Calculated properties

AM05 gives rhombohedral BaCdHg3Sr (No. 160) (remark: doubtful: it includes the strain energy of another functional's geometry) a BaSrHg4–BaSrCd4 mixing energy (F-43m endmembers as reference) of -12.15 meV/atom.